DFT results

ZrSnS2Se2, sheet, -1.5% biaxial strain in its plane by PET-MAD-S 1.6 (machine-learned potential) => energy relative to the unstrained cell 4.719 meV/atom, mean in-plane stress, positive in tension -1.265 N/m
MgLa2Ni2 in P4/mbm, +2% biaxial strain in the (001) plane, other dimensions held by PET-OMAD-S (machine-learned potential) => energy relative to the unstrained cell 6.693 meV/atom, mean in-plane stress, positive in tension 2.369 GPa